Compound	Symmetry	Method	Result
PuIn2Cl6	P2_1/c, #14	r²SCAN+U	calculated bandgap 0.8 eV
Ba3NiZn2	Pnma	r2SCAN	closest Ni–Zn contact distance 2.47 Å; closest Ba–Zn contact distance 3.23 Å; closest Ba–Ni contact distance 3.28 Å